First-principles data

rhombohedral Mo2TiTe6 (molybdenum titanium telluride) (No. 148), using the Hf2TiTe6 cell parameters by mBEEF => DOS within ~0.2 eV of EF 0.462 states/eV per atom, spin polarisation near the Fermi level 71.32 %, highest spin magnetic moment among all atomic sites 2.133 μB
rhombohedral CaCuF6 (calcium copper fluoride) (No. 148), (0001)-plane biaxial strain: +1.6% by r2SCAN+D3(BJ)-ATM (remark: doubtful: the average over energy may be far from the value at the Fermi level itself, and can even change the other way) => DOS within ~0.2 eV of EF 0.653 states/eV per atom
hexagonal ordered Nb2In0.5Ga0.5C (No. 187) by HSE06 => DOS within ~0.2 eV of EF 0.359 states/eV per atom
AlB2-type VB2 (P6/mmm), +4.5% shear strain between [0001] and [1-100] by LDA (VWN) => DOS within ~0.2 eV of EF 0.410 states/eV per atom, mean magnitude of the group velocity on the Fermi surface 4.859 10⁵ m/s
MgPt2Si2 (C2/m) by LDA => DOS within ~0.2 eV of EF 0.278 states/eV per atom
Ni2CuIn (Pmmm) by HSE06 => DOS within ~0.2 eV of EF 0.299 states/eV per atom, mean magnitude of the group velocity on the Fermi surface 7.077 10⁵ m/s
CoPt5 (P4/mmm) by HSE06 => DOS within ~0.2 eV of EF 0.537 states/eV per atom, spin polarisation near the Fermi level -39.66 %, highest spin magnetic moment among all atomic sites 2.435 μB
Ba2SrAg (P4mm) by PBEsol => DOS within ~0.2 eV of EF 1.005 states/eV per atom, mean magnitude of the group velocity on the Fermi surface 3.044 10⁵ m/s, GH 9.55 GPa, Young's modulus (Voigt–Reuss–Hill average) 23.86 GPa, elastic stiffness constant C11 35.23 GPa, elastic stiffness constant C12 5.51 GPa